DFT results

Crystal, Case, Functional, Remark, Result
*NH2N → *NHN + *H over Ni(111), -, optB88-vdW//rev-vdW-DF2, not checked against measurements, "surface reaction energy ΔE, each adsorbate in its own cell 0.19 eV"
the reaction cyclo[CH2CH2CH2CHCH]* → cyclo[CH2CH2CHCHCH]* + H* on Al-terminated Al3Ta(110), -, rev-vdW-DF2, not checked against measurements, "surface reaction energy ΔE, each adsorbate in its own cell 0.20 eV"
amorphous Al2O3 with 7.2 OH per nm², "reaction [C2H3O2]* + WF6 → F* + [C2H3O2]WF5* at a full inhibitor layer of acetic acid (bound by AcOH + OH* → C2H3O2* + H2O; 5.4 per nm²), 1.11 nm² cell", rev-vdW-DF2//r2SCAN+rVV10, not checked against measurements; one patch of a glass that a learned potential made; other bonds change too; the reference layer relaxed to a lower form; the slab has a lower form, "ΔE, separated reactants → adsorbed products 0.43 eV"
step Al(CH3)(ad) + H(ad) → CH4(ad) + Al(ad) on the Ru (10-11) facet, -, optB88-vdW//rev-vdW-DF2, this method puts whole depositions too far uphill, "surface reaction energy ΔE, each adsorbate in its own cell 0.45 eV"
amorphous SiO2 with 4.1×10¹⁴ OH/cm², "reaction O-H* + O-Zr(NEtMe)3* → (O)2Zr(NEtMe)2* + HNEtMe (later ligand exchange; following O-H* + Zr(NEtMe)4 → O-Zr(NEtMe)3* + HNEtMe; the grafted Zr is bonded to one O of the surface), 1.45 nm² surface cell", r2SCAN+rVV10, not checked against measurements; may be largely strain; one patch of a glass that a learned potential made, "reaction energy with products at infinite separation -0.03 eV; reaction energy ΔE before by-product desorption, products adsorbed -0.75 eV; E_des (product) 0.72 eV"
"H-covered GaN(0001), strained by −1.5% in its plane", "reaction H* + H* → H2(g) (recombinative desorption) at two neighbouring top atoms (Ga-H and Ga-H), θ(H) = 3/4, in-plane cell area 1.02 nm²", r2SCAN+rVV10, not checked against measurements, "reaction energy with products at infinite separation 2.42 eV; reaction energy ΔE before by-product desorption, products adsorbed 2.18 eV; E_des (product) 0.24 eV"
the reaction CH3C(N)NC* → CH3CN* + CN* on Ir(111), -, RPBE//rev-vdW-DF2, not checked against measurements, "surface reaction energy ΔE, each adsorbate in its own cell 0.48 eV"
the reaction CCHCHCHC* → CCHCHCC* + H* on Al/Ni-terminated NiAl(110), -, RPBE//rev-vdW-DF2, not checked against measurements, "surface reaction energy ΔE, each adsorbate in its own cell 0.86 eV"
reaction Ni(tmeda)Cl* → Ni(tmeda)* + Cl* on Ni/Si-terminated NiSi(111), tmeda: tetramethylethylenediamine, rev-vdW-DF2, this method puts whole depositions too far uphill, "surface reaction energy ΔE, each adsorbate in its own cell -0.82 eV"
*SiH2Br2 → *SiH2Br + *Br over Mo(110), -, optB88-vdW//rev-vdW-DF2, not checked against measurements, "surface reaction energy ΔE, each adsorbate in its own cell -1.12 eV"
decomposition of adsorbed CHCHC to adsorbed CHC and adsorbed CH on Hf/N-terminated HfN(100), -, RPBE//rev-vdW-DF2, not checked against measurements; the program warned about an electronic state, "surface reaction energy ΔE, each adsorbate in its own cell 0.89 eV"
the reaction Ti(CH3CH(CH2)CH3)Br3* → Ti(CH3C(CH2)CH3)Br3* + H* on Al-terminated γ-TiAl(110), -, r2SCAN+rVV10//rev-vdW-DF2, this method puts whole depositions too far uphill; the slab's lower magnetic state isn't used, "surface reaction energy ΔE, each adsorbate in its own cell 0.18 eV"
dissociation of adsorbed SiHOCH3 into SiOCH3* and H* on Si-terminated TaSi2(10-12), -, rev-vdW-DF2, not checked against measurements; the surface itself rearranges, "surface reaction energy ΔE, each adsorbate in its own cell -0.15 eV"
reaction Ti(N(CH3)2)3* → Ti(N(CH3)2)2* + N(CH3)2* on Si-terminated TiSi(210) (axes b < c < a), -, rev-vdW-DF2, this method puts whole depositions too far uphill, "surface reaction energy ΔE, each adsorbate in its own cell 0.40 eV"
clean Cu(111), "reaction PhPO3H2 → C6H6O3P* + H* (by O-H scission; PhPO3H2 = phenylphosphonic acid), 0.88 nm² supercell", RPBE//r2SCAN+rVV10, not checked against measurements, "ΔE, separated reactants → adsorbed products 0.44 eV"
dissociation of adsorbed CH3C(CH3)N into CH3C(CH2)N* and H* on Si-terminated CoSi2(111), -, optB88-vdW//rev-vdW-DF2, not checked against measurements, "surface reaction energy ΔE, each adsorbate in its own cell 0.05 eV"